{"compound": "NH4VO(PO4)·H2O", "space_group": "P21", "method": "r2SCAN+U+rVV10", "electron effective mass [m0]": 32.00}
{"compound": "MnB₁₂H₁₂", "space_group": "C2/m, monoclinic", "method": "r2SCAN+rVV10", "electron effective mass [m0]": 5.20}
{"compound": "K₂AuOH", "space_group": "P2₁/m, monoclinic", "method": "r²SCAN", "electron effective mass [m0]": 0.53}
{"compound": "FrCuF₃", "space_group": "I4/mcm, tetragonal", "method": "r²SCAN", "electron effective mass [m0]": 4.00}
{"compound": "MnSbO₄", "space_group": "Pbcn, orthorhombic", "method": "r2SCAN+U", "electron effective mass [m0]": 1.90}
{"compound": "SrCa₂V₂O₈", "space_group": "R-3, rhombohedral", "method": "r²SCAN", "electron effective mass [m0]": 6.00}
{"compound": "CoSc₂IO₈", "space_group": "Cmmm, orthorhombic", "method": "r²SCAN", "electron effective mass [m0]": 19.00}
{"compound": "CaNiGe₂O₆", "space_group": "P2₁/c, monoclinic", "method": "r2SCAN+U", "electron effective mass [m0]": 0.40}